Crystal	Symmetry	Theory	Energy of mixing ΔE$_{mix}$ (reference states: Pb$_4$S$_3$Te and Pb$_4$Se$_3$Te, both in space group C2/m) [meV per atom]
Pb$_4$SeS$_2$Te	C2/m	r2SCAN+rVV10+SOC	-1.797